DFT results

Task: estimate the DFT (PBEsol) result for ZrO₂, tetragonal, S.G. P42/nmc, cation sites 9.38% Sc and 9.38% V (stress-free, one quasi-random Zr26Sc3V3O64 cell) (remark: the same calculation in r2SCAN+rVV10 missed its lab check).
Answer: energy above the polar orthorhombic phase (Pca2_1) -25.5 meV per formula unit

Q: What does DFT (LDA) give for (Ba, Nb):ZrO₂, antipolar orthorhombic Pbca, Ba/(all cations) = 3.12%, Nb/(all cations) = 6.25% (stress-free, one quasi-random Zr29Nb2BaO64 cell) (remark: not checked against measurements)?
A: The energy above the polar orthorhombic phase (Pca2_1) is -15.3 meV per formula unit.

Task: estimate the HSE06 on r2SCAN+rVV10 geometries result for Mg-W co-doped m-Hf₀.₅Zr₀.₅O₂ (P21/c), 3.12 cat% Mg and 3.12 cat% W (stress-free, one quasi-random Hf15Zr15MgWO64 cell) (remark: not checked against measurements).
Answer: energy above the polar orthorhombic phase (Pca2_1) -62.2 meV per formula unit

Q: What does DFT (LDA) give for HfO₂ with the monoclinic P21/c structure, Eu acceptors on 6.25% of the cation sublattice, O-site vacancies (1.56%) providing charge compensation (stress-free, one quasi-random Hf30Eu2O63 cell) (remark: not checked against measurements)?
A: The energy above the polar orthorhombic phase (Pca2_1) is -32.9 meV per formula unit.

Task: estimate the DFT (PBEsol) result for non-polar orthorhombic (Pbcn) HfO2 with N on 3.12% of the anion sites and F on 3.12% of the anion sites (stress-free, Hf32O60N2F2 cell) (remark: not checked against measurements).
Answer: energy above the polar orthorhombic phase (Pca2_1) 83.8 meV per formula unit

Task: estimate the DFT (PBEsol) result for Mg-Mo co-doped m-HfO₂ (P21/c), 6.25 cat% Mg and 6.25 cat% Mo (stress-free, one quasi-random Hf28Mg2Mo2O64 cell) (remark: not checked against measurements).
Answer: energy above the polar orthorhombic phase (Pca2_1) -52.5 meV per formula unit

Task: estimate the DFT (PBEsol) result for Sc-P co-doped m-HfO₂ (P21/c), 3.12 cat% Sc and 3.12 cat% P (stress-free, one quasi-random Hf30ScPO64 cell) (remark: not checked against measurements).
Answer: energy above the polar orthorhombic phase (Pca2_1) -59.4 meV per formula unit

Task: estimate the DFT (PBEsol) result for the nonpolar orthorhombic Pbcn polymorph of HfO₂ in which Y occupies 12.5% and Ti occupies 6.25% of the metal sites while vacancies on 3.12% of the O sites maintain electroneutrality (stress-free, one quasi-random Hf26Y4Ti2O62 cell) (remark: not checked against measurements; the polar phase is strongly distorted).
Answer: energy above the polar orthorhombic phase (Pca2_1) 105.0 meV per formula unit

Q: What does HSE06 on r2SCAN+rVV10 geometries give for Hf₀.₅Zr₀.₅O₂ with the monoclinic P21/c structure, Cr acceptors on 18.8% of the cation sublattice, O-site vacancies (4.69%) providing charge compensation (stress-free, one quasi-random Hf13Zr13Cr6O61 cell) (remark: not checked against measurements)?
A: The energy above the polar orthorhombic phase (Pca2_1) is -48.3 meV per formula unit.

Task: estimate the HSE06 on r2SCAN+rVV10 geometries result for ZrO₂, tetragonal, S.G. P42/nmc, cation sites 3.12% Mg and 6.25% Nb (stress-free, one quasi-random Zr29Nb2MgO64 cell) (remark: the same calculation in r2SCAN+rVV10 missed its lab check).
Answer: energy above the polar orthorhombic phase (Pca2_1) 21.9 meV per formula unit

Q: What does DFT (LDA) give for monoclinic HfO₂ (P21/c) with compensating vacancies on 3.12% of the O sites and 12.5 cat.% La successively filling adjacent cation planes perpendicular to the b axis of the polar phase (stress-free, Hf28La4O62 cell) (remark: not checked against measurements)?
A: The energy above the polar orthorhombic phase (Pca2_1) is -14.4 meV per formula unit.

Q: What does DFT (LDA) give for antipolar orthorhombic (Pbca) HfO2 with Sr on 6.25% of the cation sites and Mo on 6.25% of the cation sites (stress-free, one quasi-random Hf28Sr2Mo2O64 cell) (remark: not checked against measurements)?
A: The energy above the polar orthorhombic phase (Pca2_1) is -14.8 meV per formula unit.

Q: What does DFT (r2SCAN) give for Ag-doped tetragonal (P42/nmc) HfO₂ with Ag on 6.25% of cation sites and compensating vacancies on 4.69% of O sites (stress-free, one quasi-random Hf30Ag2O61 cell) (remark: the same calculation in r2SCAN+rVV10 missed its lab check; the tetragonal cell is distorted, and is tetragonal only on average)?
A: The energy above the polar orthorhombic phase (Pca2_1) is -15.3 meV per formula unit.

Q: What does DFT (PBEsol) give for monoclinic (P21/c) ZrO2 with Se on 1.56% of the anion sites (stress-free, Zr32O63Se cell) (remark: not checked against measurements)?
A: The energy above the polar orthorhombic phase (Pca2_1) is -57.3 meV per formula unit.

Q: What does HSE06 on r2SCAN+rVV10 geometries give for Sc-doped tetragonal (P42/nmc) Hf₀.₇₅Zr₀.₂₅O₂ with Sc on 6.25% of cation sites and compensating vacancies on 1.56% of O sites (stress-free, one quasi-random Hf23Zr7Sc2O63 cell) (remark: the same calculation in r2SCAN+rVV10 missed its lab check)?
A: The energy above the polar orthorhombic phase (Pca2_1) is 46.3 meV per formula unit.

Task: estimate the DFT (PBEsol) result for ZrO₂, tetragonal, S.G. P42/nmc, cation sites 3.12% Sr and 3.12% W (stress-free, one quasi-random Zr30SrWO64 cell) (remark: the same calculation in r2SCAN+rVV10 missed its lab check).
Answer: energy above the polar orthorhombic phase (Pca2_1) 10.6 meV per formula unit

Task: estimate the r2SCAN+rVV10 result for ZrO₂, tetragonal, S.G. P42/nmc, cation sites 6.25% Zn and 6.25% Mo (stress-free, one quasi-random Zr28Zn2Mo2O64 cell) (remark: this method missed its lab check; the tetragonal cell is distorted, and is tetragonal only on average).
Answer: energy above the polar orthorhombic phase (Pca2_1) -4.4 meV per formula unit

Task: estimate the DFT (PBEsol) result for monoclinic-phase HfO₂ (P21/c) with 1.56% of anion sites occupied by S (stress-free, Hf32O63S cell) (remark: not checked against measurements).
Answer: energy above the polar orthorhombic phase (Pca2_1) -60.8 meV per formula unit

Q: What does HSE06 on r2SCAN+rVV10 geometries give for tetragonal (P42/nmc) ZrO2 with Se on 6.25% of the anion sites (stress-free, Zr32O60Se4 cell) (remark: the same calculation in r2SCAN+rVV10 missed its lab check; the tetragonal cell is distorted, and is tetragonal only on average)?
A: The energy above the polar orthorhombic phase (Pca2_1) is 39.3 meV per formula unit.

Task: estimate the HSE06 on r2SCAN+rVV10 geometries result for Al:Hf₀.₇₅Zr₀.₂₅O₂ in the antipolar Pbca phase, 12.5 cation% Al, with compensating V_O on 3.12% of O sites (stress-free, one quasi-random Hf21Zr7Al4O62 cell) (remark: not checked against measurements).
Answer: energy above the polar orthorhombic phase (Pca2_1) 8.2 meV per formula unit

Q: What does HSE06 on r2SCAN+rVV10 geometries give for tetragonal (P42/nmc) HfO2 with Y on 12.5% of the cation sites and Mo on 6.25% of the cation sites (stress-free, one quasi-random Hf26Y4Mo2O64 cell) (remark: the same calculation in r2SCAN+rVV10 missed its lab check; the tetragonal cell is distorted, and is tetragonal only on average)?
A: The energy above the polar orthorhombic phase (Pca2_1) is -10.5 meV per formula unit.

Task: estimate the DFT (r2SCAN) result for monoclinic (P21/c) Hf0.5Zr0.5O2 with Al on 3.12% of the cation sites, Sc on 3.12% of the cation sites and compensating vacancies on 1.56% of the O sites (stress-free, one quasi-random Hf15Zr15AlScO63 cell) (remark: not checked against measurements).
Answer: energy above the polar orthorhombic phase (Pca2_1) -52.0 meV per formula unit

Q: What does r2SCAN+rVV10 give for Hf₀.₅Zr₀.₅O₂, tetragonal, S.G. P42/nmc, cation sites 9.38% Ga and 9.38% V (stress-free, one quasi-random Hf13Zr13Ga3V3O64 cell) (remark: this method missed its lab check; the tetragonal cell is distorted, and is tetragonal only on average)?
A: The energy above the polar orthorhombic phase (Pca2_1) is -39.0 meV per formula unit.

Task: estimate the DFT (PBEsol) result for Ba-Nb co-doped m-HfO₂ (P21/c), 3.12 cat% Ba and 6.25 cat% Nb (stress-free, one quasi-random Hf29Nb2BaO64 cell) (remark: not checked against measurements).
Answer: energy above the polar orthorhombic phase (Pca2_1) -50.9 meV per formula unit

Q: What does DFT (PBEsol) give for tetragonal (P42/nmc) Hf0.75Zr0.25O2 with Ge on 3.12% of the cation sites (stress-free, one quasi-random Hf23Zr8GeO64 cell) (remark: the same calculation in r2SCAN+rVV10 missed its lab check)?
A: The energy above the polar orthorhombic phase (Pca2_1) is 33.0 meV per formula unit.

Q: What does DFT (r2SCAN) give for antipolar orthorhombic (Pbca) HfO2 with Y on 12.5% of the cation sites and compensating vacancies on 3.12% of the O sites, with the dopants clustered on neighbouring sites (stress-free, Hf28Y4O62 cell) (remark: not checked against measurements)?
A: The energy above the polar orthorhombic phase (Pca2_1) is -17.0 meV per formula unit.

Q: What does r2SCAN+rVV10 give for antipolar orthorhombic (Pbca) HfO2 with S on 3.12% of the anion sites (stress-free, Hf32O62S2 cell) (remark: not checked against measurements)?
A: The energy above the polar orthorhombic phase (Pca2_1) is -25.7 meV per formula unit.

Task: estimate the DFT (LDA) result for (Y, V):ZrO₂, antipolar orthorhombic Pbca, Y/(all cations) = 3.12%, V/(all cations) = 3.12% (stress-free, one quasi-random Zr30YVO64 cell) (remark: not checked against measurements).
Answer: energy above the polar orthorhombic phase (Pca2_1) -10.5 meV per formula unit

Q: What does HSE06 on r2SCAN+rVV10 geometries give for Ba-doped tetragonal (P42/nmc) Hf₀.₇₅Zr₀.₂₅O₂ with Ba on 6.25% of cation sites and compensating vacancies on 3.12% of O sites (stress-free, one quasi-random Hf23Zr7Ba2O62 cell) (remark: the same calculation in r2SCAN+rVV10 missed its lab check; the tetragonal cell is distorted, and is tetragonal only on average)?
A: The energy above the polar orthorhombic phase (Pca2_1) is -5.5 meV per formula unit.

Task: estimate the r2SCAN+rVV10 result for Pbca Hf₀.₅Zr₀.₅O₂ doped with 3.12% Mg on the cation sublattice, with 1.56% charge-compensating plus 1.56% uncompensated vacancies on the O sublattice (stress-free, one quasi-random Zr16Hf15MgO62 cell) (remark: not checked against measurements).
Answer: energy above the polar orthorhombic phase (Pca2_1) -10.4 meV per formula unit

Task: estimate the DFT (r2SCAN) result for non-polar orthorhombic (Pbcn) HfO2 with Sc on 6.25% of the cation sites and Mo on 3.12% of the cation sites (stress-free, one quasi-random Hf29Sc2MoO64 cell) (remark: not checked against measurements).
Answer: energy above the polar orthorhombic phase (Pca2_1) 11.0 meV per formula unit

Q: What does r2SCAN+rVV10 give for antipolar orthorhombic (Pbca) Hf0.5Zr0.5O2 with La on 6.25% of the cation sites and P on 6.25% of the cation sites (stress-free, one quasi-random Hf14Zr14La2P2O64 cell) (remark: not checked against measurements; the polar phase is strongly distorted; a more distorted form of the stress-free polar phase is lower)?
A: The energy above the polar orthorhombic phase (Pca2_1) is -19.7 meV per formula unit.